Computed values

HSE06 gives a Sr–Sc defect pair (Sr_Hf–Sc_Hf) in HfO2 in Pca21 (remark: the host may rearrange around Sc_Hf–Sr_Hf(+2); shallow levels aren't counted) a highest stable charge of 2 e.
r²SCAN+rVV10 gives the (001) AgCNO surface in P21/m (outermost layer O, subsurface C and N) a filled surface states above valence top of 0.15 eV and a tensile surface stress averaged over directions of 0.0 N/m.
r²SCAN+rVV10 predicts that Br7Sc3Se in P3m1 has a nearest neighbours (Sc–Se) of 2.60 Å and a nearest neighbours (Sc–Br) of 2.65 Å.
r2SCAN gives the (001) ErGe2Ir surface in Immm (outermost layer half a layer of Er, subsurface 2 Ge) a tensile surface stress averaged over directions of -0.9 N/m.